Crystal  Symmetry  Theory  Remark  Total magnetic moment per atom [μB/atom]
SnBa4Te5  I4, no. 79  HSE06 hybrid DFT  -  0.00
Zn3La4O4TeSe2S2  I-4m2, no. 119  HSEsol  -  0.00
Ni5Ac  P6/mmm, no. 191  r2SCAN meta-GGA  -  0.31
Ta9C10  P-1, no. 2  r2SCAN meta-GGA  -  0.00
Mg2HfTi2CN4  R3m  DFT (PBEsol)  -  0.00
W2AlCsO8  P-3m1, no. 164  r2SCAN+rVV10  -  0.00
CdIn2S4  Fd-3m  r2SCAN meta-GGA  -  0.00
NaTiO(PO4)  P21/c  r2SCAN meta-GGA  -  0.00
La2SiO  R-3m, no. 166  r2SCAN meta-GGA  -  0.00
Sc8BaAs4Se6  Cmcm, no. 63  r2SCAN meta-GGA  -  0.00
Rb4Lu2MgHfO8  Pmma  r2SCAN+rVV10  -  0.00
TiPbKCsO4  R3, no. 146  r2SCAN meta-GGA  -  0.00
ZnLi2S2  P42/nmc, no. 137  r2SCAN meta-GGA  -  0.00
Ga4AsP3  P-43m  r2SCAN+rVV10  -  0.00
AlCd2Ti3  P4mm, no. 99  r2SCAN meta-GGA  the magnetic order is undecided  0.00
ordered MoGe0.125Si1.875  P4mm, no. 99  r2SCAN meta-GGA  -  0.00
SnTe  Cmcm  r2SCAN+rVV10  -  0.00
FeCoAlGe  F-43m  r2SCAN meta-GGA  -  0.00
CoSi  Pnma, no. 62  r2SCAN meta-GGA  -  0.00
In2Ni3Sb  P-6m2, no. 187  r2SCAN meta-GGA  -  0.00
Y2HfS5  C2/c  r2SCAN meta-GGA  -  0.00
PbSb2(AsPO7)2(PO4)2  R-3  r2SCAN+rVV10  -  0.00
Bi3HfGeTa11O36  P1, no. 1  r2SCANh  -  0.00
Mn2BiTlO6  R3, no. 146  r2SCAN+rVV10  -  0.00
GeNb2Mo2S8  P21/c, no. 14  r2SCAN+rVV10  -  0.00
In8ZrRuB10O30  P-1, no. 2  r2SCAN meta-GGA  -  0.00
Rh4LaCsAs4  P4/mmm, no. 123  r2SCAN meta-GGA  the magnetic order is undecided  0.03
Sr3RbN8  P4/nmm, no. 129  r2SCAN+rVV10  -  0.00
ordered KTa0.5Nb0.5O3  R3, no. 146  HSE06 hybrid DFT  -  0.00
Hf2W3Al  P63/mmc  r2SCAN meta-GGA  -  0.00
TbIrSi  Pnma  DFT (PBEsol)  4f moments left out  0.00
BiLuAsCl3  P-3, no. 147  r2SCAN+rVV10  -  0.00